- Al1 Ru1 Ti2 (space group No. 123): r2SCAN shear modulus 65 GPa, Young's modulus 172 GPa
- yttrium heptatantalate (YTa$_{7}$O$_{19}$) (space group No. 188): r2SCAN shear modulus 56.7 GPa, Young's modulus 156 GPa
- Ir1 Mg3 O6 (space group No. 146): r2SCAN shear modulus 82 GPa, Young's modulus 210 GPa
- B1 Bi1 Hf2 (space group No. 194): PBEsol shear modulus 66 GPa, Young's modulus 168 GPa